Computed values

Crystal  Space group  Theory  Volume [Å³ per atom]
Cd3Zn2TeSe4  Imm2  r2SCAN+rVV10  27